First-principles data

At the DFT (r2SCAN) level, LuTaO4 (space group I41md) shows a directionally averaged hole effective mass (harmonic mean) of 3.137 m₀. At the SevenNet-0 (machine-learned potential) level, WC-type niobium nitride (+2.25% (0001) biaxial strain, out-of-plane dimension fixed) (remark: without LO-TO splitting) shows a maximum zone-center phonon frequency (no LO-TO splitting) of 535 cm⁻¹. According to DFT-PBE, RuCo (space group P3m1) has a density of states N(E) averaged over approximately EF ± 0.2 eV of 1.021 states/eV per atom, a spin polarisation near the Fermi level of -11.89 % and a largest atomic spin magnetic moment of 1.429 Bohr magnetons. According to DFT-PBE, a sheet of MoReSe4 (+1.6% uniaxial strain in its plane, at right angles to a shortest lattice vector, other dimensions held) has a WF of 4.38 eV. At the DFT-PBEsol level, Sn2GeSi (space group R3m) (-2% uniaxial strain along [0001]) (remark: doubtful) shows a mean Fermi velocity ⟨vF⟩ of 4.519 10⁵ m/s. According to MACE-MPA-0 (machine-learned potential), YIr2 (space group Fd-3m) (lattice fixed to that of YAl2) has a lowest Γ-point phonon frequency excluding acoustic modes (imaginary reported as negative) of 21.00 cm⁻¹. According to CHGNet 0.3.0 (machine-learned potential), PtPdSi2 (space group Pmn21) (applied [001]–[100] shear of +3.38%) has a strain energy per atom of -1.869 meV per atom and a shear stress component of -0.182 GPa. According to MACE-MPA-0 (machine-learned potential), Fe3Co2Cu7 (space group P-4m2) has a B0 of 146 GPa. At the DFT-PBEsol level, NbTaCSi (space group R3m) (at a pressure of 10 GPa) shows a density of states N(E) averaged over approximately EF ± 0.2 eV of 0.656 states/eV per atom and a mean Fermi velocity ⟨vF⟩ of 5.174 10⁵ m/s. According to PBE+D4, Ga4AsP3 (space group P-43m) (ε_[110] = +2.4%, uniaxial) has a volume per atom of 21.1 Å³ per atom. At the DFT (r2SCAN) level, Zr4TiC2N3 (space group I4/mmm) shows a cell length a of 3.250 angstrom, a length of lattice vector c of 22.77 angstrom, a density ρ of 6.609 g/cc and an average nearest-neighbor distance ⟨dNN⟩ of 2.230 angstrom. At the RPBE level, a sheet of Mo2SeTe3 (uniaxial strain εyy = +0.5%, y in-plane and ⊥ shortest lattice vector) shows a calculated min. direct gap of 1.250 eV. At the DFT (r2SCAN) level, HfGe4SiN8 (space group R3m) shows a cell length a of 5.893 angstrom, a length of lattice vector c of 14.32 angstrom, a density ρ of 7.045 g/cc, an average nearest-neighbor distance ⟨dNN⟩ of 1.929 angstrom, a shortest bond length from N to its first coordination sphere of 1.883 angstrom and a longest N–X distance (X = first-shell neighbor) of 2.037 angstrom. At the DFT-PBE level, HfSiC2 (space group R3m) (at 3 GPa) shows a volume per atom of 13.1 Å³ per atom. At the DFT-PBEsol level, L12 TiCo3 shows a density of states N(E) averaged over approximately EF ± 0.2 eV of 1.126 states/eV per atom, a spin polarisation near the Fermi level of -70.13 % and a largest atomic spin magnetic moment of 1.107 Bohr magnetons. According to DFT-PBE, WMoAl10 (space group P312) (at 8 GPa) has a density of states N(E) averaged over approximately EF ± 0.4 eV of 0.171 states/eV per atom. At the DFT-PBE level, HfNbC2 (space group P4/mmm) (-1.6% biaxial strain in the (100) plane) shows a calculated energy band gap of 0.00 eV. According to DFT-PBEsol, Co2PtNiSi4 (space group Pm) (ε_biax = +1% in the (010) plane) has a cell length a of 5.222 angstrom, a b-axis lattice constant of 3.258 angstrom, a length of lattice vector c of 5.848 angstrom, a density ρ of 8.079 g/cc, an average nearest-neighbor distance ⟨dNN⟩ of 2.287 angstrom and a shortest bond length from Si to its first coordination sphere of 2.228 angstrom. According to MACE-MPA-0 (machine-learned potential), Cr7MoN8 (space group Cm) (ε_biax = +1.5% in the (001) plane) has a volume per atom of 8.6 Å³ per atom. At the MACE-MPA-0 (machine-learned potential) level, RuCoCuAl (space group F-43m) shows a polycrystalline longitudinal sound velocity of 5.729 km/s, a transverse sound velocity vt of the polycrystalline aggregate of 2.890 km/s and a θD^el of 414.0 K. At the DFT (LDA) level, Ti (space group Im-3m) (at 3 GPa) shows a density of states N(E) averaged over approximately EF ± 0.2 eV of 2.192 states/eV per atom and a mean Fermi velocity ⟨vF⟩ of 3.093 10⁵ m/s. At the HSE06+D3(BJ) level, tellurium-I (+1.5% (10-10) biaxial strain, out-of-plane dimension fixed) shows a calculated min. direct gap of 0.604 eV. When unstrained Te (hexagonal, P3121) is measured, the band gap is 0.33 eV. According to rev-vdW-DF2, W2Se3Te (space group P3m1) (-3% uniaxial strain along [11-20], other dimensions held) (remark: doubtful) has an effective mass of electrons of 0.43 m₀. At the DFT-PBE level, SnSi7C8 (space group P3m1) (-1.2% biaxial strain in the (0001) plane) shows a calculated min. direct gap of 2.245 eV.